Task: estimate the r2SCAN result for Fe$_{2}$Pt$_{8}$Ga [#12].
Answer: net magnetic moment μ 0.79 μB/atom

Q: What does r2SCAN give for Ti3Mn8In [Cm]?
A: The net magnetic moment μ is 0.00 μB/atom.

Task: estimate the r2SCAN+U result for Ba2AmWO6 [C2/m].
Answer: net magnetic moment μ 0.00 μB/atom

Q: What does r2SCAN give for FeCoCuGe$_{2}$ [#51]?
A: The net magnetic moment μ is 0.00 μB/atom.

Q: What does r2SCAN+rVV10 give for CsKPaCl$_{6}$ [#163]?
A: The net magnetic moment μ is 0.11 μB/atom.

Q: What does r2SCAN give for ZrFeRhIn [#216]?
A: The net magnetic moment μ is 0.00 μB/atom.

Task: estimate the r2SCAN result for Na2Cu(SO4)2·6H2O [P21/c].
Answer: net magnetic moment μ 0.03 μB/atom

Q: What does r2SCAN give for CuMnVS$_{4}$ [#74]?
A: The net magnetic moment μ is 0.71 μB/atom.